MACE-MPA-0 (machine-learned potential) run on Ga₃AlAs₃Sb in P3m1 finished: elastic constant C44 = 23.43 GPa, Poisson's ratio (Hill average) = 0.290, Vickers hardness (empirical estimate) = 4.189 GPa, longitudinal speed of sound in a polycrystal = 4.427 km/s, transverse speed of sound in a polycrystal = 2.408 km/s, elastic Debye temperature = 272.5 K